Simulation summary

When orthorhombic PaAgS3 [Pmc21] is calculated with r²SCAN, the absorptive part of the interband relative permittivity at 3 eV is 6.7 and the absorptive part of the interband relative permittivity at 5 eV is 7.3.
We ran HSE on tetragonal InBaAs [P4/nmm] and found that its computed band-gap energy (incl. SOC) is 0.00 eV.
We ran r²SCAN on triclinic Al3Sr3N5 [P-1] and found that its bulk modulus B is 113 GPa.
We ran r²SCAN+rVV10 on Cs4Sn3Br10 [I4/mmm] and found that its E_hull is 7 meV atom⁻¹, its atomisation energy per atom is 3.10 eV/atom, its density ρ is 4.13 g/cm³ and its formation energy per atom including spin-orbit coupling is -1.425 eV/atom.
We ran r²SCAN on MgZrNiZn [F-43m] and found that its distance between the nearest magnesium and nickel atoms is 2.75 Å, its distance between the nearest magnesium and zinc atoms is 2.75 Å and its distance between the nearest zirconium and nickel atoms is 2.75 Å.
We ran r²SCAN on trigonal Sn2InMg2Sr [P-3m1] and found that its absorptive part of the interband relative permittivity at 0.5 eV is 31, its absorptive part of the interband relative permittivity at 0.75 eV is 25, its absorptive part of the interband relative permittivity at 1 eV is 27, its absorptive part of the interband relative permittivity at 1.25 eV is 32, its absorptive part of the interband relative permittivity at 1.5 eV is 35 and its absorptive part of the interband relative permittivity at 2 eV is 34.
We ran r²SCAN+rVV10 on Al2Se2BrCl [Cm] and found that its average net Bader charge per Al atom is 2.29 e, its average net Bader charge per Se atom is -1.48 e, its average net Bader charge per Br atom is -0.79 e and its average net Bader charge per Cl atom is -0.83 e.
We ran r²SCAN on rhombohedral CeLi8O6 [R-3] and found that its modulus of rigidity is 52.2 GPa, its Young's modulus is 130 GPa, its Poisson's ratio is 0.24, its density ρ is 3.35 g/cm³, its inverse volume compressibility is 84.2 GPa and its A^U is 0.62.
We ran r²SCAN on monoclinic AlAu4Ba [C2/m] and found that its ⟨ε2^inter⟩ (800–2500 nm) is 40.
When tetragonal IrRuBaSi2 [I-4m2] is calculated with r²SCAN (remark: metallic, and in good metals electrons carry most of the heat), the Pugh's ratio B/G is 1.29, the longitudinal speed of sound is 4.48 km s⁻¹, the transverse speed of sound is 2.77 km s⁻¹, the average sound velocity is 3.05 km s⁻¹, the θ_Debye is 333 K and the minimal lattice thermal conductivity (k_min) is 0.75 W/(m·K).
When orthorhombic SnGa3Mg [Pmmn] is calculated with r²SCAN, the shortest Ga–Ga distance is 2.67 Å, the distance between the nearest magnesium and gallium atoms is 2.85 Å and the distance between the nearest gallium and tin atoms is 2.86 Å.
We ran r²SCAN on rhombohedral ZnRb4F6 [R-3c] and found that its average volume per atom is 18.9 Å3/atom.
We ran r²SCAN on orthorhombic Co3Si [Pmmn] and found that its optical absorption per unit volume of a small spherical particle in water between 400 and 700 nm is 16 μm²/μm³ and its optical absorption per unit volume of a small spherical particle in water between 700 and 1350 nm is 4.0 μm²/μm³.
We ran r²SCAN on tetragonal Zn5AgPd2Mg2 [P4/mbm] and found that its EFG Vzz (Mg) is -2.44 ×10²¹ V/m², its magnesium electric field gradient (EFG) asymmetry parameter is 0.32, its absolute value of eQV_zz/h at the magnesium nucleus is 11.7 MHz, its highest nuclear quadrupole resonance frequency of magnesium is 3.45 MHz, its EFG Vzz (Pd) is 4.46 ×10²¹ V/m² and its palladium electric field gradient (EFG) asymmetry parameter is 0.08.
When triclinic C10H15CuN3O4 [P-1] is calculated with r²SCAN+rVV10, the distance between the nearest nitrogen and hydrogen atoms is 1.02 Å, the distance between the nearest hydrogen and carbon atoms is 1.08 Å, the distance between the nearest carbon and oxygen atoms is 1.26 Å, the distance between the nearest nitrogen and carbon atoms is 1.33 Å and the distance between the nearest copper and oxygen atoms is 1.96 Å.
We ran r²SCAN on cubic RhCa3Sr [Pm-3m] and found that its heat of formation is -0.21 eV/atom.
When monoclinic Ru5Cr2 [C2/c] is calculated with r²SCAN, the density of electronic states at εF is 0.93 per eV per atom.
When LaPt3Sn [P4mm] is calculated with r²SCAN, the distance between the nearest platinum and tin atoms is 2.58 Å and the distance between the nearest lanthanum and platinum atoms is 2.98 Å.
When GdYO2Se [P3m1] is calculated with r²SCAN, the heat of formation is -3.38 eV/atom.
When orthorhombic MnMg3Se4 [Pmn21] is calculated with r²SCAN+rVV10, the largest sphere-integrated spin magnetic moment is 4.32 μB and the total energy of the lowest non-AM ordering minus that of the lowest AM ordering is -1.9 meV per magnetic atom.
We ran r²SCAN+rVV10 on orthorhombic Mg2K3Br7 [Cmmm] and found that its E_hull is 68 meV atom⁻¹, its atomisation energy per atom is 3.19 eV/atom and its density ρ is 3.30 g/cm³.
When monoclinic Cu2Pd3Sc2 [C2/m] is calculated with r²SCAN, the resistivity × MFP, worst axis is 18.5 ×10⁻¹⁶ Ω m².
We ran r²SCAN on ScRh5 [Cmmm] and found that its bulk modulus B is 224 GPa.
When monoclinic Y2EuF8 [Cm] is calculated with r²SCAN, the electron effective mass is 0.95 m_e.